DFT results

At the optB86b-vdW level, a bilayer of H-MoSTe (S-Mo-Te from the bottom) sliding from AbA BcB to AbA CaC stacking (sites lettered from the bottom, anions in capitals) (remark: not checked against measurements; rough, as the gap is nearly or fully closed; sensitive to the choice of valence shells) shows an interlayer binding energy (in AbA BcB stacking) of 27.12 meV/Å², a ΔE_slide out of the AbA BcB stacking configuration of 27.76 meV per unit cell, a sliding barrier per area (out of AbA BcB stacking) of 2.875 meV/Å², an E_barrier for sliding from AbA CaC of 9.90 meV per unit cell and a peak interlayer shear stress (out of AbA BcB stacking) of 679 MPa. At the DFT (LDA) level, a 6-layer WSe2 multilayer stacked AbA BcB CaC AbA CaC AbA from the bottom up (sites lettered from the bottom, anions in capitals) (remark: not checked against measurements; the LDA lacks long-range dispersion) shows an interlayer binding energy per interface of 12.44 meV/Å^2. According to optB86b-vdW, a MoS2 multilayer of 5 layers in the AbA BcB CaC BcB CbC stacking order (sites lettered from the bottom, anions in capitals) (remark: not checked against measurements; this method probably binds layers somewhat too strongly) has an interlayer binding energy per interface of 25.26 meV/Å^2. At the optB86b-vdW level, a stack of MoSe2, WSe2 and MoSe2 (bottom to top) in AbA BaB AbA stacking (sites lettered from the bottom, anions in capitals, strained to a common lattice) (remark: not checked against measurements; sensitive to the choice of valence shells) shows an interlayer binding energy per interface of 25.29 meV/Å^2. At the DFT (LDA) level, a parallel bilayer of GeI2 sliding from AbC AbC to AbC BcA stacking (sites lettered from the bottom, anions in capitals) (remark: not checked against measurements; the LDA lacks long-range dispersion) shows an interlayer binding energy, AbC AbC stacking of 9.13 meV/Å^2. At the rev-vdW-DF2 level, GaS, 3 layers, AbbA CaaC AccA stacking order (sites lettered from the bottom, anions in capitals) (remark: not checked against measurements; this method probably binds layers somewhat too strongly) shows an interlayer binding energy per interface of 15.81 meV/Å^2. According to optB86b-vdW, a three-layer MoS2/WS2/MoS2 van der Waals heterostructure with the bottom-to-top stacking sequence AbA CaC AbA (sites lettered from the bottom, anions in capitals, strained to a common lattice) (remark: not checked against measurements; this method probably binds layers somewhat too strongly) has an interlayer binding energy per interface of 25.06 meV/Å^2. According to rev-vdW-DF2, a bilayer of GaSe-type Ga2SeTe (Te-Ga-Ga-Se from the bottom) on ZrSe2 sliding from AbC AccA to AbC BaaB stacking (sites lettered from the bottom, anions in capitals, strained to a common lattice) (remark: not checked against measurements; rough, as the gap is nearly or fully closed; sensitive to the choice of valence shells) has an interlayer binding energy (in AbC AccA stacking) of 19.05 meV/Å², an energy barrier to sliding out of AbC AccA stacking of 29.12 meV per unit cell, a sliding energy barrier per unit area out of AbC AccA stacking of 2.262 meV/Å^2, a sliding barrier out of AbC BaaB stacking of 5.52 meV per unit cell and a max. interlayer shear stress leaving AbC AccA stacking of 415 MPa. At the DFT (LDA) level, an antiparallel bilayer of H-WTe2 on PtS2 sliding from AbC AcA to AbC BaB stacking (sites lettered from the bottom, anions in capitals, strained to a common lattice) (remark: not checked against measurements; the LDA lacks long-range dispersion) shows an interlayer binding energy (in AbC AcA stacking) of 16.56 meV/Å². According to r2SCAN+rVV10, a bilayer of MoSiGeN4 (N-Ge-N-Mo-N-Si-N from the bottom) on MoSi2N4 sliding from AbBcBbA BcCaCcB to AbBcBbA CaAbAaC stacking (sites lettered from the bottom, anions in capitals, strained to a common lattice) (remark: not checked against measurements) has an interlayer binding energy (in AbBcBbA BcCaCcB stacking) of 26.99 meV/Å², a sliding barrier (out of AbBcBbA BcCaCcB stacking) of 15.80 meV per unit cell, a sliding barrier per area (out of AbBcBbA BcCaCcB stacking) of 2.146 meV/Å², a sliding barrier (out of AbBcBbA CaAbAaC stacking) of 11.70 meV per unit cell and a peak interlayer shear stress (out of AbBcBbA BcCaCcB stacking) of 612 MPa. At the optB86b-vdW level, monolayer PtSe2 on a polar monolayer of CuInP2Se6 (√3×√3 on 1×1 cells, rotated by 30°, the polar layer strained to fit, the polar layer's dipole away from PtSe2, which lies on its side without the Cu) (remark: not checked against measurements; sensitive to the choice of valence shells) shows an interlayer binding energy per unit area of 22.34 meV/Å^2 and a distance from the top atomic plane of the lower layer to the bottom atomic plane of the upper layer of 2.960 Å. At the rev-vdW-DF2 level, a 3-layer stack of α-In2Se3 (fourfold side down) in AbBcA BcCaB CaAbC stacking (sites lettered from the bottom, anions in capitals) (remark: not checked against measurements; rough, as the gap is nearly or fully closed; sensitive to the choice of valence shells) shows an interlayer binding energy per interface of 18.12 meV/Å^2. According to r2SCAN+rVV10, a bilayer of GaSe-type Ga2SSe (S-Ga-Ga-Se from the bottom) on GaS sliding from AbbA BaaB to AbbA CbbC stacking (sites lettered from the bottom, anions in capitals, strained to a common lattice) (remark: not checked against measurements) has an interlayer binding energy (in AbbA BaaB stacking) of 15.20 meV/Å², a sliding barrier out of AbbA BaaB stacking of 15.02 meV per unit cell, a sliding barrier per area (out of AbbA BaaB stacking) of 1.325 meV/Å² and a barrier to interlayer sliding starting from AbbA CbbC stacking of 12.54 meV per unit cell. According to optB86b-vdW, a parallel bilayer of GaSe-type AlS on PtS2 sliding from AbC AbbA to AbC BccB stacking (sites lettered from the bottom, anions in capitals, strained to a common lattice) (remark: not checked against measurements; this method probably binds layers somewhat too strongly) has an interlayer binding energy (in AbC AbbA stacking) of 20.76 meV/Å², an interlayer sliding barrier for sliding away from AbC AbbA stacking of 18.00 meV per unit cell, an area-normalized sliding barrier for sliding away from AbC AbbA stacking of 1.646 meV/Å^2 and a ΔE_s per unit cell, starting from AbC BccB stacking of 12.54 meV per unit cell. At the DFT (LDA) level, a bilayer of SnSSe (Se-Sn-S from the bottom) on GaSe sliding from AbbA BaC to AbbA CbA stacking (sites lettered from the bottom, anions in capitals, strained to a common lattice) (remark: not checked against measurements; the LDA lacks long-range dispersion) shows an interlayer binding energy (in AbbA CbA stacking) of 10.51 meV/Å².